DFT results

| Formula | Space group | Method | Average DOS within approximately ±0.2 eV of the Fermi level [states/eV per atom] |
|---|---|---|---|
| HfTiC | Cmmm | PBEsol | 0.585 |